Computed values

Crystal  System  Functional  Remark  Result
interstitial molecular O₂ in amorphous indium gallium oxide (In:Ga = 1:5)  adjacent to a void, where the charge 0 state is a triplet O₂ molecule with no metal bound to either O  HSE06 (relaxed in HSE06)  a learned potential made the glass; not checked against measurements, and a related check on crystals missed; one site in one model  Ec − ε(0/2-) 0.95 eV; Ec − ε(0/-) 1.22 eV; Ec − ε(-/2-) 0.69 eV
O interstitial in amorphous In-Zn-O (In:Zn = 2:1)  at a site where it rests at charge 0 as a peroxide ion, with O bonded to In at 2.16 Å, In at 2.36 Å, In at 2.43 Å, In at 2.57 Å, and O bonded to In at 2.20 Å, In at 2.31 Å  HISS  a learned potential made the glass; not checked against measurements, and a related check on crystals missed; one site in one model; includes a lasting rearrangement of the glass  Ec − ε(0/2-) 0.99 eV; ε(0/2-) − Ev 1.78 eV
O interstitial in amorphous Ga-Zn-O (Ga:Zn = 5:1)  site whose relaxed q = 0 state is a peroxy group, bonds in Å: first O to Ga 1.98 and Zn 2.02, second O to Ga 1.89 and Zn 2.06  r²SCAN  a learned potential made the glass; not checked against measurements, and a related check on crystals missed; a single hole may be bound too weakly; one site in one model  Ec − ε(-/2-) 1.60 eV; ε(-/2-) − Ev 0.64 eV
missing oxygen atom in amorphous In-Zn oxide with an In-to-Zn atomic ratio of 1:1  averaged across samples  HISS  a learned potential made the glass; not checked against measurements; some of its traps are shallow in r2SCAN, and may ionise in a larger cell  +2/0 transition level depth below the conduction band edge, from the global-minimum site of each charge state -0.08 eV
substitutional chlorine impurity (Cl_O) in an amorphous oxide of In and Zn in the atomic ratio 1:5  averaged across sites  HISS  a learned potential made the glass; not checked against measurements; some sites trap no further electrons; some of its traps are shallow in r2SCAN, and may ionise in a larger cell  Ec − ε(+/-) -0.95 eV
oxygen interstitial (O_i) in amorphous InGaZnO₄  site whose relaxed q = 0 state is a peroxy group, bonds in Å: first O to Ga 1.88 and Zn 2.07, second O to Zn 2.00 and 2.22  r²SCAN  a learned potential made the glass; not checked against measurements, and a related check on crystals missed; a single hole may be bound too weakly; one site in one model; includes a lasting rearrangement of the glass; a lower form of another sort isn't counted  Ec − ε(0/-) 0.88 eV; acceptor ionization energy (0/-) 0.56 eV; ε(-/2-) − Ev 0.29 eV
interstitial H in amorphous Ga2O3  mean over sites  HISS  a learned potential made the glass; not checked against measurements  (+1/-1) CTL below the CBM (hydridic H only at charge -1) 0.22 eV
tetragonal lead titanate  Cr interstitial  DD-RSH-CAM  a lower state may be missing; less sure for a partly filled d or f shell; a less sure level; this method missed its lab check  donor ionization energy (+/0) 0.47 eV
interstitial O in a non-crystalline In-Ga-Zn mixed oxide (In:Ga:Zn = 2:1:2 by moles of metal)  site adopting a peroxide structure at charge 0, where one O sits 2.12 Å from Ga and 2.23 Å from In, and the other 1.94 Å from Ga and 1.97 Å from Zn  HISS  a learned potential made the glass; not checked against measurements, and a related check on crystals missed; a single hole may be bound too weakly; one site in one model; includes a lasting rearrangement of the glass  Ec − ε(0/-) 0.86 eV; Ec − ε(-/2-) 1.88 eV; acceptor ionization energy (0/-) 2.45 eV; ε(-/2-) − Ev 1.43 eV
V_O defect in amorphous In-Ga-Zn oxide, In/Ga/Zn = 1/4/1  174-atom model no. 6  HSE06 (relaxed in HSE06)  a learned potential made the glass; not checked against measurements; the RPA puts such levels lower in energy  +2/0 transition level depth below the conduction band edge, from the global-minimum site of each charge state 0.24 eV
Ag-for-N substitution in a suspended h-BN monolayer  -  rev-vdW-DF2  the conduction band edge is a weakly bound state; such values missed their lab check  Ec − ε(2+/+) 5.70 eV; donor ionization energy (+/0) 3.72 eV
interstitial H in amorphous In-Si-Zn oxide (In:Si:Zn = 3:1:2)  mean over sites  HSE06 (relaxed in HSE06)  a learned potential made the glass; not checked against measurements; the RPA puts such levels lower in energy  (+1/-1) CTL below the CBM (hydridic H only at charge -1) -0.77 eV
interstitial O in a non-crystalline In-Ga-Zn mixed oxide (In:Ga:Zn = 5:1:6 by moles of metal)  at a site where it rests at charge 0 as a peroxide ion, with O bonded to In at 2.17 Å, Zn at 2.21 Å, In at 2.55 Å, and O bonded to In at 2.13 Å, In at 2.38 Å, In at 2.41 Å  DD-PBE0  a learned potential made the glass; not checked against measurements, and a related check on crystals missed; one site in one model  Ec − ε(0/2-) 1.08 eV; ε(0/2-) − Ev 1.74 eV
interstitial H in a non-crystalline In-Sn-Zn mixed oxide (In:Sn:Zn = 4:1:1 by moles of metal)  150-atom model no. 5  r²SCAN  a learned potential made the glass; not checked against measurements; the RPA puts such levels lower in energy  level depth EC − ε(+1/-1) with each charge at its own most stable site (charge -1 limited to the hydride form) -1.45 eV
O interstitial in amorphous Ga-Zn-O (Ga:Zn = 1:5)  at a site where it rests at charge 0 as a peroxide ion, with O bonded to Ga at 1.93 Å, Zn at 2.03 Å, Zn at 2.18 Å, and O bonded to Zn at 2.07 Å, Ga at 2.25 Å  HSE  a learned potential made the glass; not checked against measurements, and a related check on crystals missed; a single hole may be bound too weakly; one site in one model; includes a lasting rearrangement of the glass  Ec − ε(-/2-) 1.51 eV; ε(-/2-) − Ev 1.02 eV
wurtzite beryllium oxide  Ta at the Be position  DD-RSH-CAM  spin-orbit coupling matters here, and is left out; less sure for a partly filled d or f shell; the host's gap may be too wide  Ec − ε(3-/4-) 0.98 eV